SnGe2Bi3Sb3Se12, sheet | MACE-MPA-0 (machine-learned potential) (remark: doubtful: the cell and its end members may not have kept one structure) | ΔE_mix vs. isostructural 2D GeBiSbSe4 and 2D SnBiSbSe4: -0.928 meV/atom